crystal; symmetry; functional; bulk modulus [GPa]
tetragonal hafnium manganese antimonide Hf5MnSb2; #140; DFT-r2SCAN; 121